Computed values

We ran PBEsol + Landauer transport on Mn solutes at the symmetric Σ7 (21-30)[0001] tilt boundary in hcp Ru (substituting for Ru, 3.28 solute atoms per nm²) (remark: the same calculation in r2SCAN missed its lab check on pure metals' clean boundaries; what a magnetic solute adds depends strongly on the functional; may not be converged) and found that its added area-specific resistance vs. the undoped boundary is 0.146 fΩ m², its ASR (area-specific resistance) is 0.725 fΩ m², its electron reflection coefficient R (mean) is 51.4 % and its Landauer conductance per unit area is 0.7085 ×10¹⁵ S/m².